DFT results

Q: What does harmonic transition-state theory on r2SCAN+rVV10//rev-vdW-DF2 give for *AlHCl2 → *AlHCl + *Cl over Ir(111) (remark: the same calculation in rev-vdW-DF2 missed its lab check on barriers; a bond is so stretched that an adsorbate may be little more than its pieces)?
A: The log10 of the forward rate constant in s⁻¹ (200 °C) is 8.8, the log10 of the forward rate constant in s⁻¹ (300 °C) is 9.5, the log10 of the forward rate constant in s⁻¹ (400 °C) is 10.0 and the log10 of the backward rate constant in s⁻¹ (300 °C, per site at unit coverages) is 9.5.

Task: estimate the scalar-relativistic r2SCAN result for a single gas-phase pair of neutral Cl and V atoms (unrestricted formalism, lowest electronic state obtained) (remark: spin-contaminated, so the true ground state's may differ).
Answer: net number of unpaired spins (1.2 Å apart) 0.00, net number of unpaired spins (1.3 Å apart) 0.00 and net number of unpaired spins (1.4 Å apart) 0.00